First-principles data

## Sn2Sb2Se5 [P-3m1]
r²SCAN + SOC results
SOC-induced valence-band spin splitting: 0.00 meV
VB spin-splitting coefficient α: 0.00 eV Å
conduction band spin-splitting energy: 0.00 meV
k-linear conduction-band spin-splitting coefficient: 0.00 eV Å

## Ca2YW2O12As [I4_1/a]
r²SCAN + SOC results
SOC-induced valence-band spin splitting: 0.00 meV
VB spin-splitting coefficient α: 0.00 eV Å
conduction band spin-splitting energy: 0.00 meV
k-linear conduction-band spin-splitting coefficient: 0.00 eV Å

## Rb2(NH3)2C2 [C2/m]
r²SCAN + SOC results
SOC-induced valence-band spin splitting: 0.00 meV
VB spin-splitting coefficient α: 0.00 eV Å
conduction band spin-splitting energy: 0.00 meV
k-linear conduction-band spin-splitting coefficient: 0.00 eV Å

## Hg2Rb2CsBr7 [I4/mmm]
r²SCAN + SOC results
SOC-induced valence-band spin splitting: 0.00 meV
VB spin-splitting coefficient α: 0.00 eV Å
conduction band spin-splitting energy: 0.00 meV
k-linear conduction-band spin-splitting coefficient: 0.00 eV Å